Relaxed structures from a DFT study of Co substituting for Mo at the coincidence interface of tetragonal MoSi2(110) with Si-terminated 3C-SiC(111)

They can include metastable forms and reference structures, such as a clean host or a free molecule. Learned potentials proposed many of the starting structures, and made any amorphous part.

A periodic cell (C36CoMo23Si84, net moment 1 μB), relaxed in r2SCAN with the first 30 atoms held:
144
Lattice="9.0347 0 0 4.4959 7.8367 0 -0.4958 0.0552 24.0466" pbc="T T T"
Si 1.462 2.623 20.817
Si 4.448 2.596 20.824
Si 2.939 5.212 20.77
Si 4.48 7.847 20.835
Si 7.48 7.832 20.814
Si 10.461 7.825 20.773
Si 7.458 2.603 20.939
Si 5.952 5.205 20.933
Si 8.965 5.215 20.911
C 11.989 6.964 21.324
C 2.941 1.724 21.387
C 5.919 1.68 21.503
C 4.384 4.33 21.497
C 7.455 4.339 21.492
C 10.521 4.354 21.494
C 8.992 6.992 21.493
C 9.02 1.738 21.565
C 5.98 6.989 21.563
Si 11.907 6.914 23.203
Si 2.877 1.684 23.277
Si 9.576 2.962 23.502
Mo 2.838 4.301 23.549
Si 7.32 6.858 23.499
Mo 5.127 0.347 23.55
Mo 0.604 0.367 23.583
Si 7.329 1.659 23.645
Si 5.136 2.99 23.623
Si 5.071 5.556 23.643
Mo 7.377 4.29 23.733
Si 9.638 5.598 23.667
Si 2.2 0.965 1.704
Si 2.229 3.586 1.737
Si 4.477 7.516 1.71
Si 8.985 7.524 1.736
Si 6.716 0.943 1.773
Mo 4.465 2.28 1.786
Mo 8.99 2.28 1.819
Si 6.734 3.592 1.827
Si 4.428 4.895 1.771
Si 8.982 4.893 1.824
Mo 6.722 6.201 1.818
Mo 11.242 6.202 1.815
Si 3.346 1.644 4.011
Si 7.87 1.644 4.037
Si 5.576 2.936 4.023
Si 10.101 2.937 4.034
Si 5.602 5.569 4.03
Si 10.128 5.573 4.03
Si 7.835 6.862 4.035
Si 12.352 6.861 4.036
Mo 1.085 0.333 4.053
Mo 5.601 0.338 4.056
Mo 3.333 4.25 4.062
Mo 7.854 4.254 4.075
Si 2.196 0.99 6.281
Si 6.705 0.988 6.316
Mo 4.466 2.3 6.291
Mo 8.973 2.296 6.323
Si 2.204 3.617 6.301
Si 6.734 3.614 6.299
Si 4.448 4.914 6.296
Si 8.971 4.916 6.314
Mo 6.725 6.228 6.32
Mo 11.222 6.239 6.322
Si 4.457 7.535 6.298
Si 8.989 7.544 6.312
Co 5.612 0.339 8.507
Si 3.322 1.663 8.494
Si 5.596 2.976 8.511
Mo 3.32 4.269 8.52
Mo 1.067 0.342 8.566
Si 7.895 1.674 8.584
Si 10.095 2.953 8.618
Mo 7.863 4.27 8.587
Si 5.595 5.584 8.572
Si 10.129 5.583 8.609
Si 7.827 6.86 8.568
Si 12.345 6.872 8.593
Mo 4.489 2.291 10.58
Si 6.686 0.977 10.711
Si 4.464 4.915 10.748
Mo 11.234 6.25 10.748
Si 9.003 7.561 10.733
Si 2.249 0.982 10.769
Si 2.25 3.598 10.828
Si 6.699 3.609 10.845
Mo 6.723 6.235 10.776
Mo 8.994 2.29 10.861
Si 8.99 4.949 10.979
Si 4.471 7.5 10.959
Si 4.466 2.552 13.109
Si 1.404 2.578 13.234
Si 2.922 5.21 13.198
Si 6.024 5.233 13.214
Si 7.41 7.718 13.197
Si 10.503 7.736 13.202
Si 7.524 2.601 13.251
Si 8.976 5.149 13.301
Si 4.462 7.809 13.345
C 2.944 1.675 13.789
C 5.993 1.684 13.804
C 4.473 4.319 13.789
C 10.493 4.304 13.919
C 8.964 6.917 13.858
C 11.993 6.926 13.938
C 8.984 1.707 13.973
C 7.471 4.315 13.951
C 5.943 6.932 13.982
Si 2.954 1.701 15.716
Si 5.984 1.707 15.739
Si 4.468 4.326 15.728
Si 8.986 1.721 15.843
Si 7.47 4.321 15.814
Si 10.484 4.314 15.792
Si 5.958 6.937 15.836
Si 8.964 6.931 15.768
Si 11.986 6.935 15.817
C 4.465 0.844 16.368
C 7.476 0.845 16.437
C 1.47 0.851 16.434
C 2.967 3.439 16.375
C 5.962 3.446 16.415
C 4.455 6.053 16.434
C 10.467 6.061 16.412
C 8.976 3.462 16.465
C 7.47 6.061 16.451
Si 1.467 0.858 18.309
Si 4.465 0.851 18.271
Si 7.479 0.853 18.321
Si 2.959 3.455 18.274
Si 5.965 3.459 18.33
Si 4.455 6.069 18.316
Si 7.463 6.06 18.343
Si 10.463 6.069 18.296
Si 8.964 3.468 18.352
C 1.446 2.601 18.939
C 4.458 2.587 18.932
C 2.941 5.196 18.897
C 4.465 7.825 18.943
C 7.463 7.809 18.935
C 10.46 7.815 18.899
C 7.466 2.576 19.004
C 5.944 5.205 18.998
C 8.977 5.209 18.996

A slab (C36CoMo23Si84, net moment 8.6 μB), relaxed in r2SCAN with the first 30 atoms held:
144
Lattice="9.0347 0 0 4.4959 7.8367 0 0 0 34.61" pbc="T T F"
Si 11.976 5.209 14.015
Si 10.463 7.821 14.015
Si 9.02 0.008 14.079
Si 4.449 2.593 14.068
Si 10.499 2.619 14.06
Si 7.482 7.828 14.06
Si 7.46 2.6 14.18
Si 5.953 5.201 14.18
Si 8.967 5.21 14.155
C 2.943 1.721 14.632
C 11.991 6.961 14.568
C 5.921 1.676 14.744
C 4.386 4.327 14.744
C 7.457 4.336 14.736
C 10.523 4.35 14.737
C 8.995 6.988 14.737
C 9.022 1.736 14.808
C 5.981 6.987 14.808
Si 11.908 6.913 16.448
Si 2.877 1.683 16.521
Si 9.576 2.962 16.745
Si 7.32 6.857 16.745
Mo 5.128 0.347 16.794
Mo 0.604 0.366 16.828
Mo 2.838 4.3 16.794
Si 7.329 1.659 16.888
Si 5.136 2.991 16.867
Si 5.072 5.556 16.888
Si 9.637 5.598 16.912
Mo 7.377 4.289 16.978
Si 4.469 2.605 6.505
Si 7.476 2.604 6.509
Si 10.484 2.603 6.497
Si 5.964 5.213 6.509
Si 8.971 5.212 6.506
Si 11.987 5.212 6.515
Si 7.46 7.823 6.497
Si 10.472 7.828 6.515
Si 13.486 7.827 6.512
C 2.959 1.73 7.111
C 5.972 1.733 7.138
C 8.983 1.733 7.132
C 4.46 4.343 7.138
C 7.469 4.342 7.14
C 10.478 4.34 7.129
C 5.958 6.954 7.132
C 8.965 6.954 7.128
C 11.98 6.955 7.132
Si 2.959 1.73 9.01
Si 5.972 1.734 9.038
Si 8.982 1.734 9.032
Si 4.462 4.342 9.038
Si 7.467 4.341 9.039
Si 10.474 4.339 9.028
Si 5.959 6.953 9.032
Si 8.961 6.951 9.028
Si 11.979 6.955 9.033
C 4.46 0.86 9.647
C 2.951 3.466 9.647
C 10.469 6.08 9.649
C 1.459 0.862 9.651
C 7.481 0.861 9.663
C 5.968 3.473 9.685
C 8.97 3.472 9.678
C 4.455 6.086 9.663
C 7.46 6.077 9.678
Si 1.461 0.863 11.542
Si 4.463 0.858 11.535
Si 2.951 3.469 11.535
Si 10.466 6.078 11.539
Si 7.483 0.861 11.558
Si 5.969 3.474 11.59
Si 8.961 3.473 11.582
Si 4.456 6.087 11.558
Si 7.458 6.069 11.582
C 11.978 5.209 12.14
C 10.464 7.822 12.14
C 4.457 2.598 12.178
C 7.468 2.582 12.242
C 10.475 2.604 12.176
C 5.942 5.217 12.242
C 8.975 5.215 12.227
C 7.457 7.815 12.176
C 13.499 7.835 12.183
Si 1.71 1.006 18.997
Si 10.773 3.626 19.028
Si 8.492 7.564 19.029
Si 13.022 7.558 19.004
Si 6.228 0.985 19.063
Mo 3.975 2.318 19.072
Mo 8.501 2.322 19.104
Si 6.242 3.631 19.119
Si 3.94 4.936 19.063
Si 8.492 4.934 19.117
Mo 6.231 6.242 19.104
Mo 10.753 6.244 19.1
Mo 0.6 0.363 21.343
Mo 5.115 0.363 21.336
Si 2.861 1.673 21.308
Si 7.385 1.673 21.322
Si 5.088 2.962 21.32
Si 9.619 2.968 21.325
Mo 2.847 4.28 21.336
Si 5.112 5.596 21.322
Si 9.641 5.599 21.323
Si 7.348 6.89 21.325
Si 11.869 6.89 21.331
Mo 7.365 4.281 21.363
Si 1.715 1.009 23.584
Si 6.238 1.012 23.587
Mo 3.98 2.321 23.581
Mo 8.5 2.322 23.602
Si 6.246 3.633 23.595
Si 10.76 3.631 23.589
Si 3.969 4.931 23.587
Si 8.488 4.932 23.603
Mo 6.23 6.241 23.602
Mo 10.749 6.241 23.602
Si 8.491 7.55 23.589
Si 13.012 7.552 23.596
Mo 5.117 0.361 25.827
Si 2.865 1.675 25.83
Si 5.096 2.967 25.831
Mo 2.846 4.283 25.827
Mo 0.618 0.374 25.863
Si 7.388 1.67 25.883
Si 9.61 2.974 25.882
Mo 7.346 4.27 25.863
Si 5.111 5.601 25.883
Si 9.637 5.598 25.895
Si 7.348 6.88 25.882
Si 11.858 6.884 25.894
Co 3.981 2.322 27.718
Mo 8.499 2.322 28.033
Mo 6.229 6.24 28.033
Mo 10.747 6.24 28.037
Si 1.731 1.018 28.126
Si 6.139 1.048 28.108
Si 6.232 3.625 28.125
Si 10.859 3.596 28.108
Si 3.95 4.827 28.108
Si 8.509 7.653 28.108
Si 8.464 4.918 28.157
Si 13.03 7.563 28.156

A slab (C36CoMo23Si84, net moment 5.6 μB), relaxed in r2SCAN with the first 30 atoms held:
144
Lattice="9.0347 0 0 4.4959 7.8367 0 0 0 34.61" pbc="T T F"
Si 11.976 5.209 14.015
Si 10.463 7.821 14.015
Si 9.02 0.008 14.079
Si 4.449 2.593 14.068
Si 10.499 2.619 14.06
Si 7.482 7.828 14.06
Si 7.46 2.6 14.18
Si 5.953 5.201 14.18
Si 8.967 5.21 14.155
C 2.943 1.721 14.632
C 11.991 6.961 14.568
C 5.921 1.676 14.744
C 4.386 4.327 14.744
C 7.457 4.336 14.736
C 10.523 4.35 14.737
C 8.995 6.988 14.737
C 9.022 1.736 14.808
C 5.981 6.987 14.808
Si 11.908 6.913 16.448
Si 2.877 1.683 16.521
Si 9.576 2.962 16.745
Si 7.32 6.857 16.745
Mo 5.128 0.347 16.794
Mo 0.604 0.366 16.828
Mo 2.838 4.3 16.794
Si 7.329 1.659 16.888
Si 5.136 2.991 16.867
Si 5.072 5.556 16.888
Si 9.637 5.598 16.912
Mo 7.377 4.289 16.978
Co 5.973 1.721 5.011
Si 5.996 0.025 6.521
Si 4.505 2.603 6.508
Si 10.488 2.607 6.489
Si 5.96 5.212 6.484
Si 8.976 5.213 6.494
Si 11.989 5.213 6.516
Si 7.473 7.832 6.47
Si 13.475 7.828 6.476
Si 7.428 2.575 6.553
C 2.969 1.74 7.088
C 8.975 1.737 7.103
C 4.463 4.344 7.131
C 7.468 4.334 7.109
C 10.479 4.341 7.125
C 5.962 6.961 7.099
C 8.978 6.958 7.102
C 11.982 6.954 7.13
C 5.961 1.727 7.283
Si 2.964 1.733 8.999
Si 8.977 1.734 9.024
Si 4.465 4.342 9.035
Si 7.465 4.337 9.031
Si 10.476 4.34 9.024
Si 5.96 6.955 9.008
Si 8.966 6.955 9.015
Si 11.98 6.956 9.032
Si 5.968 1.731 9.106
C 1.459 0.863 9.632
C 2.953 3.466 9.642
C 10.469 6.081 9.645
C 4.448 0.853 9.666
C 7.49 0.857 9.684
C 5.969 3.482 9.705
C 8.969 3.472 9.67
C 4.46 6.088 9.655
C 7.461 6.078 9.656
Si 1.46 0.863 11.534
Si 4.457 0.854 11.544
Si 2.952 3.469 11.532
Si 10.466 6.079 11.537
Si 7.489 0.858 11.568
Si 5.97 3.48 11.6
Si 8.96 3.473 11.579
Si 4.458 6.088 11.554
Si 7.457 6.069 11.573
C 11.979 5.21 12.136
C 10.464 7.822 12.142
C 4.457 2.598 12.18
C 7.469 2.582 12.245
C 10.475 2.604 12.171
C 5.943 5.221 12.244
C 8.974 5.215 12.222
C 7.452 7.812 12.176
C 13.503 7.834 12.185
Si 1.711 1.007 18.996
Si 10.774 3.626 19.029
Si 8.493 7.565 19.028
Si 13.023 7.558 19.004
Si 6.228 0.984 19.063
Mo 3.976 2.319 19.073
Mo 8.501 2.322 19.104
Si 6.242 3.631 19.119
Si 3.94 4.935 19.064
Si 8.491 4.934 19.118
Mo 6.231 6.242 19.104
Mo 10.753 6.243 19.099
Mo 0.602 0.364 21.343
Mo 5.118 0.36 21.334
Si 2.865 1.674 21.314
Si 7.384 1.673 21.32
Si 5.087 2.96 21.326
Si 9.62 2.967 21.322
Mo 2.846 4.282 21.337
Si 5.113 5.596 21.32
Si 9.642 5.599 21.321
Si 7.348 6.891 21.323
Si 11.87 6.889 21.328
Mo 7.364 4.28 21.363
Si 1.727 1.016 23.6
Si 6.234 1.012 23.584
Mo 3.985 2.314 23.583
Mo 8.497 2.321 23.597
Si 6.234 3.626 23.611
Si 10.765 3.624 23.585
Si 3.974 4.924 23.584
Si 8.485 4.931 23.592
Mo 6.234 6.243 23.597
Mo 10.75 6.242 23.61
Si 8.495 7.554 23.586
Si 13.016 7.555 23.585
Mo 2.855 4.27 25.814
Mo 0.618 0.379 25.853
Mo 5.122 0.356 25.856
Si 2.897 1.692 25.913
Si 7.365 1.67 25.859
Si 5.068 2.949 25.914
Si 9.598 2.965 25.861
Mo 7.343 4.274 25.853
Si 5.128 5.609 25.861
Si 9.642 5.574 25.876
Si 7.362 6.901 25.858
Si 11.879 6.869 25.875
Mo 8.418 2.299 28.015
Si 10.789 3.543 28.041
Si 4.033 4.864 28.041
Mo 10.814 6.127 28.015
Mo 6.292 6.301 28.015
Si 6.266 0.854 28.106
Si 1.644 1.037 28.132
Si 6.262 3.712 28.132
Si 8.476 4.876 28.126
Si 8.616 7.448 28.105
Si 13.062 7.532 28.125
